hybrid DFT (HSE06) run on wurtzite AlN in P63mc, Ge on Al's site next to Mg on Al's site, in its lowest form at each charge (remark: not checked against measurements) finished: formation enthalpy change ΔHf of the defect (q = +1, EF = E_VBM) at -1.5% hydrostatic volumetric strain = 116 meV, formation enthalpy change ΔHf of the defect (q = +1, EF = E_VBM) at +1.5% hydrostatic volumetric strain = -114 meV, change in defect formation energy at -2% biaxial strain in the (001) plane for charge state +1, with the Fermi level at the VBM = 140 meV, change in defect formation energy at +2% biaxial strain in the (001) plane for charge state +1, with the Fermi level at the VBM = -133 meV, change in defect formation energy at -1% strain under uniaxial stress along [100] for charge state +1, most favorable orientation, Fermi level at the VBM = 19 meV, change in defect formation energy at +1% strain under uniaxial stress along [100] for charge state +1, most favorable orientation, Fermi level at the VBM = -24 meV
hybrid DFT (HSE06) run on 3C-SiC in F-43m, C on Si's site next to C on Si's site, in its lowest form at each charge (remark: not checked against measurements) finished: formation enthalpy change ΔHf of the defect (q = +2, EF = E_VBM) at -1.5% hydrostatic volumetric strain = -334 meV, formation enthalpy change ΔHf of the defect (q = +2, EF = E_VBM) at +1.5% hydrostatic volumetric strain = 318 meV, E_f(ε) − E_f(0) for charge state q = +2 with EF at the VBM, biaxial strain ε = -2% in the (001) plane, most favorable orientation = -639 meV, E_f(ε) − E_f(0) for charge state q = +2 with EF at the VBM, biaxial strain ε = +2% in the (001) plane, most favorable orientation = 748 meV, change in defect formation energy at -1% strain under uniaxial stress along [110] for charge state +2, most favorable orientation, Fermi level at the VBM = -81 meV, change in defect formation energy at +1% strain under uniaxial stress along [110] for charge state +2, most favorable orientation, Fermi level at the VBM = 116 meV
hybrid DFT (HSE06) run on zincblende indium(III) phosphide, Ir_In defect, energetically preferred configuration in each charge state finished: formation enthalpy change ΔHf of the defect (q = +1, EF = E_VBM) at -1.5% hydrostatic volumetric strain = -100 meV, formation enthalpy change ΔHf of the defect (q = +1, EF = E_VBM) at +1.5% hydrostatic volumetric strain = 96 meV, E_f(ε) − E_f(0) for charge state q = +1 with EF at the VBM, biaxial strain ε = -2% in the (001) plane, most favorable orientation = -165 meV, E_f(ε) − E_f(0) for charge state q = +1 with EF at the VBM, biaxial strain ε = +2% in the (001) plane, most favorable orientation = 177 meV, change in defect formation energy at -1% strain under uniaxial stress along [110] for charge state +1, most favorable orientation, Fermi level at the VBM = 9 meV, change in defect formation energy at +1% strain under uniaxial stress along [110] for charge state +1, most favorable orientation, Fermi level at the VBM = 17 meV
hybrid DFT (HSE06) run on ordered Hf0.5Zr0.5O2 in Pc, No. 7, La_Zr-W_Hf pair, chemically ordered alloy, most stable configuration at every charge state (remark: not checked against measurements) finished: formation enthalpy change ΔHf of the defect (q = +1, EF = E_VBM) at -1.5% hydrostatic volumetric strain = 196 meV, formation enthalpy change ΔHf of the defect (q = +1, EF = E_VBM) at +1.5% hydrostatic volumetric strain = -218 meV, change in defect formation energy at -2% biaxial strain in the (001) plane for charge state +1, with the Fermi level at the VBM = 357 meV, change in defect formation energy at +2% biaxial strain in the (001) plane for charge state +1, with the Fermi level at the VBM = -481 meV, change in defect formation energy at -1% strain under uniaxial stress along [100], charge state +1, Fermi level at the VBM = 92 meV, change in defect formation energy at +1% strain under uniaxial stress along [100], charge state +1, Fermi level at the VBM = -103 meV
hybrid DFT (HSE06) run on disilicon dinitride oxide in Cmc2_1, No. 36, vanadium-on-Si substitution, energetically preferred configuration in each charge state (remark: the supercell may bias an open shell's anisotropy; not checked against measurements) finished: formation enthalpy change ΔHf of the defect (q = -1, EF = E_VBM) at -1.5% hydrostatic volumetric strain = 158 meV, formation enthalpy change ΔHf of the defect (q = -1, EF = E_VBM) at +1.5% hydrostatic volumetric strain = -166 meV, change in defect formation energy at -2% biaxial strain in the (001) plane for charge state -1, with the Fermi level at the VBM = 380 meV, change in defect formation energy at +2% biaxial strain in the (001) plane for charge state -1, with the Fermi level at the VBM = -455 meV, change in defect formation energy at -1% strain under uniaxial stress along [100], charge state -1, Fermi level at the VBM = 109 meV, change in defect formation energy at +1% strain under uniaxial stress along [100], charge state -1, Fermi level at the VBM = -120 meV
hybrid DFT (HSE06) run on carbon in Fd-3m, No. 227, Mg_C-N_C pair, energetically preferred configuration in each charge state finished: change in defect formation energy at -1.5% volumetric strain under hydrostatic deformation, charge state 0 = 436 meV, change in defect formation energy at +1.5% volumetric strain under hydrostatic deformation, charge state 0 = -429 meV, strain-induced change in formation energy of the defect in charge state 0, most favourable orientation, (001) biaxial strain of -2% = 919 meV, strain-induced change in formation energy of the defect in charge state 0, most favourable orientation, (001) biaxial strain of +2% = -1102 meV, change in defect formation energy at -1% strain under uniaxial stress along [110] for charge state 0, most favorable orientation = 191 meV, change in defect formation energy at +1% strain under uniaxial stress along [110] for charge state 0, most favorable orientation = -284 meV
hybrid DFT (HSE06) run on low quartz (silicon dioxide), C_Si-Mg_Si pair, energetically preferred configuration in each charge state (remark: not checked against measurements) finished: formation enthalpy change ΔHf of the defect (q = -2, EF = E_VBM) at -1.5% hydrostatic volumetric strain = -20 meV, formation enthalpy change ΔHf of the defect (q = -2, EF = E_VBM) at +1.5% hydrostatic volumetric strain = 15 meV, change in defect formation energy at -2% biaxial strain in the (001) plane for charge state -2, with the Fermi level at the VBM = -24 meV, change in defect formation energy at +2% biaxial strain in the (001) plane for charge state -2, with the Fermi level at the VBM = -22 meV, change in defect formation energy at -1% strain under uniaxial stress along [100] for charge state -2, most favorable orientation, Fermi level at the VBM = -51 meV, change in defect formation energy at +1% strain under uniaxial stress along [100] for charge state -2, most favorable orientation, Fermi level at the VBM = -62 meV
hybrid DFT (HSE06) run on rhombohedral lanthanum aluminum oxide, N_O-V_O pair, energetically preferred configuration in each charge state (remark: rough, as the host's stress is far from linear; the supercell may bias an open shell's anisotropy; not checked against measurements) finished: change in defect formation energy at -1.5% volumetric strain under hydrostatic deformation, charge state 0 = 22 meV, change in defect formation energy at +1.5% volumetric strain under hydrostatic deformation, charge state 0 = -26 meV, strain-induced shift in formation energy under +2% in-plane biaxial strain on (001), charge state q = 0 = -66 meV, change in defect formation energy at -1% strain under uniaxial stress along [100] for charge state 0, most favorable orientation = -32 meV, change in defect formation energy at +1% strain under uniaxial stress along [100] for charge state 0, most favorable orientation = -29 meV
hybrid DFT (HSE06) run on wurtzite GaN in P63mc, Cd on Ga's site next to a vacancy of N, in its lowest form at each charge (remark: not checked against measurements) finished: change in defect formation energy at -1.5% volumetric strain under hydrostatic deformation, charge state 0 = 51 meV, change in defect formation energy at +1.5% volumetric strain under hydrostatic deformation, charge state 0 = -62 meV, strain-induced shift in formation energy under -2% in-plane biaxial strain on (001), charge state q = 0 = 32 meV, strain-induced shift in formation energy under +2% in-plane biaxial strain on (001), charge state q = 0 = -120 meV, change in defect formation energy at -1% strain under uniaxial stress along [100] for charge state 0, most favorable orientation = 0 meV, change in defect formation energy at +1% strain under uniaxial stress along [100] for charge state 0, most favorable orientation = -37 meV
hybrid DFT (HSE06) run on magnesia in Fm-3m, No. 225, Sc_Mg-V_Mg pair, energetically preferred configuration in each charge state (remark: the supercell may bias an open shell's anisotropy; not checked against measurements) finished: formation enthalpy change ΔHf of the defect (q = +1, EF = E_VBM) at -1.5% hydrostatic volumetric strain = 82 meV, formation enthalpy change ΔHf of the defect (q = +1, EF = E_VBM) at +1.5% hydrostatic volumetric strain = -85 meV, E_f(ε) − E_f(0) for charge state q = +1 with EF at the VBM, biaxial strain ε = -2% in the (001) plane, most favorable orientation = 173 meV, E_f(ε) − E_f(0) for charge state q = +1 with EF at the VBM, biaxial strain ε = +2% in the (001) plane, most favorable orientation = -139 meV, change in defect formation energy at -1% strain under uniaxial stress along [110] for charge state +1, most favorable orientation, Fermi level at the VBM = 50 meV, change in defect formation energy at +1% strain under uniaxial stress along [110] for charge state +1, most favorable orientation, Fermi level at the VBM = 0 meV
hybrid DFT (HSE06) run on β-gallia, S_O-Zn_Ga pair, energetically preferred configuration in each charge state (remark: not checked against measurements) finished: formation enthalpy change ΔHf of the defect (q = +3, EF = E_VBM) at -1.5% hydrostatic volumetric strain = 341 meV, formation enthalpy change ΔHf of the defect (q = +3, EF = E_VBM) at +1.5% hydrostatic volumetric strain = -349 meV, change in defect formation energy at -2% biaxial strain in the (001) plane for charge state +3, with the Fermi level at the VBM = 186 meV, change in defect formation energy at +2% biaxial strain in the (001) plane for charge state +3, with the Fermi level at the VBM = 10 meV, change in defect formation energy at -1% strain under uniaxial stress along [100], charge state +3, Fermi level at the VBM = -78 meV, change in defect formation energy at +1% strain under uniaxial stress along [100], charge state +3, Fermi level at the VBM = 78 meV
hybrid DFT (HSE06) run on rutile GeO2 in P42/mnm, Ga on Ge's site next to Ga on Ge's site, in its lowest form at each charge (remark: the pair may not be bound; not checked against measurements) finished: formation enthalpy change ΔHf of the defect (q = -2, EF = E_VBM) at -1.5% hydrostatic volumetric strain = 170 meV, formation enthalpy change ΔHf of the defect (q = -2, EF = E_VBM) at +1.5% hydrostatic volumetric strain = -166 meV, change in defect formation energy at -2% biaxial strain in the (001) plane for charge state -2, with the Fermi level at the VBM = 299 meV, change in defect formation energy at +2% biaxial strain in the (001) plane for charge state -2, with the Fermi level at the VBM = -232 meV, change in defect formation energy at -1% strain under uniaxial stress along [100], charge state -2, Fermi level at the VBM = 49 meV, change in defect formation energy at +1% strain under uniaxial stress along [100], charge state -2, Fermi level at the VBM = -26 meV
hybrid DFT (HSE06) run on alpha-aluminium oxide in R-3c, No. 167, Zn_Al-H_i pair, energetically preferred configuration in each charge state (remark: not checked against measurements) finished: change in defect formation energy at -1.5% volumetric strain under hydrostatic deformation, charge state 0 = 180 meV, change in defect formation energy at +1.5% volumetric strain under hydrostatic deformation, charge state 0 = -178 meV, strain-induced shift in formation energy under -2% in-plane biaxial strain on (001), charge state q = 0 = 408 meV, strain-induced shift in formation energy under +2% in-plane biaxial strain on (001), charge state q = 0 = -406 meV, change in defect formation energy at -1% strain under uniaxial stress along [100] for charge state 0, most favorable orientation = 49 meV, change in defect formation energy at +1% strain under uniaxial stress along [100] for charge state 0, most favorable orientation = -111 meV
hybrid DFT (HSE06) run on ZrSiO4 in I41/amd, Al on Si's site next to P on Si's site, in its lowest form at each charge (remark: the supercell may bias an open shell's anisotropy; not checked against measurements) finished: formation enthalpy change ΔHf of the defect (q = +1, EF = E_VBM) at -1.5% hydrostatic volumetric strain = 75 meV, formation enthalpy change ΔHf of the defect (q = +1, EF = E_VBM) at +1.5% hydrostatic volumetric strain = -75 meV, change in defect formation energy at -2% biaxial strain in the (001) plane for charge state +1, with the Fermi level at the VBM = 97 meV, change in defect formation energy at +2% biaxial strain in the (001) plane for charge state +1, with the Fermi level at the VBM = -83 meV, change in defect formation energy at -1% strain under uniaxial stress along [100] for charge state +1, most favorable orientation, Fermi level at the VBM = -12 meV, change in defect formation energy at +1% strain under uniaxial stress along [100] for charge state +1, most favorable orientation, Fermi level at the VBM = -57 meV
hybrid DFT (HSE06) run on B3 aluminium arsenide, Se_As defect, energetically preferred configuration in each charge state (remark: not checked against measurements) finished: formation enthalpy change ΔHf of the defect (q = +1, EF = E_VBM) at -1.5% hydrostatic volumetric strain = 7 meV, formation enthalpy change ΔHf of the defect (q = +1, EF = E_VBM) at +1.5% hydrostatic volumetric strain = -6 meV, change in defect formation energy at -2% biaxial strain in the (001) plane for charge state +1, with the Fermi level at the VBM = 80 meV, change in defect formation energy at +2% biaxial strain in the (001) plane for charge state +1, with the Fermi level at the VBM = 114 meV, change in defect formation energy at -1% strain under uniaxial stress along [110], charge state +1, Fermi level at the VBM = 63 meV, change in defect formation energy at +1% strain under uniaxial stress along [110], charge state +1, Fermi level at the VBM = 28 meV
hybrid DFT (HSE06) run on zinc-blende GaAs in F-43m, Be on Ga's site next to Sn on Ga's site, in its lowest form at each charge finished: change in defect formation energy at -1.5% volumetric strain under hydrostatic deformation, charge state 0 = -19 meV, change in defect formation energy at +1.5% volumetric strain under hydrostatic deformation, charge state 0 = 17 meV, strain-induced change in formation energy of the defect in charge state 0, most favourable orientation, (001) biaxial strain of -2% = -33 meV, strain-induced change in formation energy of the defect in charge state 0, most favourable orientation, (001) biaxial strain of +2% = 23 meV, change in defect formation energy at -1% strain under uniaxial stress along [110] for charge state 0, most favorable orientation = -8 meV, change in defect formation energy at +1% strain under uniaxial stress along [110] for charge state 0, most favorable orientation = 6 meV
hybrid DFT (HSE06) run on elemental silicon-I, Al_Si-Pt_Si pair, energetically preferred configuration in each charge state finished: formation enthalpy change ΔHf of the defect (q = +1, EF = E_VBM) at -1.5% hydrostatic volumetric strain = 33 meV, formation enthalpy change ΔHf of the defect (q = +1, EF = E_VBM) at +1.5% hydrostatic volumetric strain = -33 meV, E_f(ε) − E_f(0) for charge state q = +1 with EF at the VBM, biaxial strain ε = -2% in the (001) plane, most favorable orientation = 120 meV, E_f(ε) − E_f(0) for charge state q = +1 with EF at the VBM, biaxial strain ε = +2% in the (001) plane, most favorable orientation = 86 meV, change in defect formation energy at -1% strain under uniaxial stress along [110] for charge state +1, most favorable orientation, Fermi level at the VBM = 75 meV, change in defect formation energy at +1% strain under uniaxial stress along [110] for charge state +1, most favorable orientation, Fermi level at the VBM = 15 meV
hybrid DFT (HSE06) run on m-hafnium dioxide, Nb_Hf-Sn_Hf pair, energetically preferred configuration in each charge state (remark: not checked against measurements) finished: formation enthalpy change ΔHf of the defect (q = +1, EF = E_VBM) at -1.5% hydrostatic volumetric strain = -65 meV, formation enthalpy change ΔHf of the defect (q = +1, EF = E_VBM) at +1.5% hydrostatic volumetric strain = 42 meV, change in defect formation energy at -2% biaxial strain in the (001) plane for charge state +1, with the Fermi level at the VBM = -371 meV, change in defect formation energy at +2% biaxial strain in the (001) plane for charge state +1, with the Fermi level at the VBM = 240 meV, change in defect formation energy at -1% strain under uniaxial stress along [100], charge state +1, Fermi level at the VBM = -63 meV, change in defect formation energy at +1% strain under uniaxial stress along [100], charge state +1, Fermi level at the VBM = 62 meV
hybrid DFT (HSE06) run on CuAu-I ordered In0.5Ga0.5As, vanadium-on-Ga substitution, chemically ordered alloy, most stable configuration at every charge state (remark: not checked against measurements) finished: change in defect formation energy at -1.5% volumetric strain under hydrostatic deformation, charge state 0 = 8 meV, change in defect formation energy at +1.5% volumetric strain under hydrostatic deformation, charge state 0 = -7 meV, strain-induced shift in formation energy under -2% in-plane biaxial strain on (001), charge state q = 0 = 36 meV, strain-induced shift in formation energy under +2% in-plane biaxial strain on (001), charge state q = 0 = -43 meV, change in formation energy at -1% strain under uniaxial stress along [100] of the tetragonal cell, charge state 0 = 9 meV, change in formation energy at +1% strain under uniaxial stress along [100] of the tetragonal cell, charge state 0 = -11 meV
hybrid DFT (HSE06) run on zincite (zinc(II) oxide), S_O-S_O pair, energetically preferred configuration in each charge state (remark: the pair may not be bound; not checked against measurements) finished: change in defect formation energy at -1.5% volumetric strain under hydrostatic deformation, charge state 0 = 339 meV, change in defect formation energy at +1.5% volumetric strain under hydrostatic deformation, charge state 0 = -330 meV, strain-induced shift in formation energy under -2% in-plane biaxial strain on (001), charge state q = 0 = 438 meV, strain-induced shift in formation energy under +2% in-plane biaxial strain on (001), charge state q = 0 = -445 meV, change in defect formation energy at -1% strain under uniaxial stress along [100] for charge state 0, most favorable orientation = 60 meV, change in defect formation energy at +1% strain under uniaxial stress along [100] for charge state 0, most favorable orientation = -63 meV
hybrid DFT (HSE06) run on hafnium orthosilicate in I4_1/amd, No. 141, N_O-P_Si pair, energetically preferred configuration in each charge state (remark: not checked against measurements) finished: formation enthalpy change ΔHf of the defect (q = -2, EF = E_VBM) at -1.5% hydrostatic volumetric strain = 175 meV, formation enthalpy change ΔHf of the defect (q = -2, EF = E_VBM) at +1.5% hydrostatic volumetric strain = -190 meV, change in defect formation energy at -2% biaxial strain in the (001) plane for charge state -2, with the Fermi level at the VBM = 79 meV, change in defect formation energy at +2% biaxial strain in the (001) plane for charge state -2, with the Fermi level at the VBM = -145 meV, change in defect formation energy at -1% strain under uniaxial stress along [100] for charge state -2, most favorable orientation, Fermi level at the VBM = 15 meV, change in defect formation energy at +1% strain under uniaxial stress along [100] for charge state -2, most favorable orientation, Fermi level at the VBM = -28 meV
hybrid DFT (HSE06) run on zinc-blende CdTe in F-43m, vacancy of Cd next to interstitial H, in its lowest form at each charge (remark: not checked against measurements) finished: formation enthalpy change ΔHf of the defect (q = +1, EF = E_VBM) at -1.5% hydrostatic volumetric strain = 38 meV, formation enthalpy change ΔHf of the defect (q = +1, EF = E_VBM) at +1.5% hydrostatic volumetric strain = -55 meV, E_f(ε) − E_f(0) for charge state q = +1 with EF at the VBM, biaxial strain ε = -2% in the (001) plane, most favorable orientation = -45 meV, E_f(ε) − E_f(0) for charge state q = +1 with EF at the VBM, biaxial strain ε = +2% in the (001) plane, most favorable orientation = -28 meV, change in defect formation energy at -1% strain under uniaxial stress along [110] for charge state +1, most favorable orientation, Fermi level at the VBM = 8 meV, change in defect formation energy at +1% strain under uniaxial stress along [110] for charge state +1, most favorable orientation, Fermi level at the VBM = -8 meV
RPBE run on Co in Fm-3m, Ge on Co's site (remark: this method missed its lab check) finished: formation energy relative to the unstrained crystal at -1.5% hydrostatic volume strain = 39 meV, formation energy relative to the unstrained crystal at +1.5% hydrostatic volume strain = -37 meV, formation energy relative to the unstrained crystal at -2% biaxial strain in the (111) plane = 73 meV, formation energy relative to the unstrained crystal at +2% biaxial strain in the (111) plane = -72 meV, change in defect formation energy at -1% strain under uniaxial stress along [100] = 6 meV, change in defect formation energy at +1% strain under uniaxial stress along [100] = -7 meV
hybrid DFT (HSE06) run on rutile stannic oxide in P4_2/mnm, No. 136, Co_Sn defect, energetically preferred configuration in each charge state (remark: the spin is unsure; the supercell may bias an open shell's anisotropy; not checked against measurements) finished: formation enthalpy change ΔHf of the defect (q = +1, EF = E_VBM) at -1.5% hydrostatic volumetric strain = -206 meV, formation enthalpy change ΔHf of the defect (q = +1, EF = E_VBM) at +1.5% hydrostatic volumetric strain = 189 meV, change in defect formation energy at -2% biaxial strain in the (001) plane for charge state +1, with the Fermi level at the VBM = -352 meV, change in defect formation energy at +2% biaxial strain in the (001) plane for charge state +1, with the Fermi level at the VBM = 218 meV, change in defect formation energy at -1% strain under uniaxial stress along [100], charge state +1, Fermi level at the VBM = -33 meV, change in defect formation energy at +1% strain under uniaxial stress along [100], charge state +1, Fermi level at the VBM = 27 meV